Calculated properties

Mg4RbSb3 [R-3m, rhombohedral], In_Mg (4-fold site), substituted fraction x = 1/16 / r²SCAN / length of lattice vector a 4.770 angstrom / cell length c 38.68 angstrom / average nearest-neighbor distance at the 4-coordinate dopant site 2.979 angstrom / relative change in volume per atom 0.820 %
Au6RhZr2(001) slab [C2/m, monoclinic], 12.5 Å thick layer / WC (remark: doubtful: it includes the strain energy of another functional's geometry) / surface energy per unit area 1.73 J m⁻²
Cd2SiO4(001) slab [Fddd, orthorhombic], 11.8 Å thick layer / HSE06 / ionization potential 7.68 eV
La2Rh4ZnGa3 [P-4m2], Al substituting for Zn, 1 in 4 / r²SCAN / length of lattice vector a 4.318 angstrom / cell length c 10.07 angstrom / average nearest-neighbor distance at the 4-coordinate dopant site 2.482 angstrom / relative change in volume per atom 0.092 %
Zn4HgS3Te2(010) slab [Cm, monoclinic], 4.1 Å thick layer / optPBE-vdW / ionization potential 5.81 eV
Zr2WSi2 [P4/mbm], neutral Zr vacancy, 30-atom cell, from the pure elements / r²SCAN / formation enthalpy 4.71 eV
RbAlO2 [I-42d], (110) surface, 4.0 Å film / r²SCAN+D3(BJ)-ATM / surface energy per unit area 1.33 J m⁻²
Zn3AuCa2 [Cm, monoclinic] / LDA / DOS near EF (about ±0.4 eV) 0.551 states/eV per atom
Zn3Pt(100) slab [I4/mmm, tetragonal], 5.7 Å thick layer / PBEsol / electron work function 4.48 eV
BaEu2NiO5 [Immm], (100) surface, 3.8 Å film / PBEsol / net magnetization 1.56 μB per atom
Ga8N5P3 [P3m1, trigonal], As_N (site 1 of 5), substituted fraction x = 1/15 / PBEsol / substitution energy 0.52 eV
Au3Ag5Hf2 [Amm2, orthorhombic] / WC / computed energy band gap 0.00 eV
Ba4RhO6 [I4/mmm], La substituting for Ba (6-fold site), 1 in 12 / HSE06 / substitution energy -3.38 eV
Ni2PdCo3(101) slab [P4/mmm, tetragonal], 4.9 Å thick layer / HSE06 / computed energy band gap 0.00 eV
GaIn8Pt3 [Pm-3m, cubic], neutral In_Pt, cell size N_atoms = 24 / LDA / DOS near EF (about ±0.4 eV) 0.322 states/eV per atom
Zn4AgNi, (100)-oriented slab, thickness ≈ 13 Å, indexed as {001} in the underlying tetragonal cell, Cu substituted for the outermost Zn / PBEsol / electron work function 4.63 eV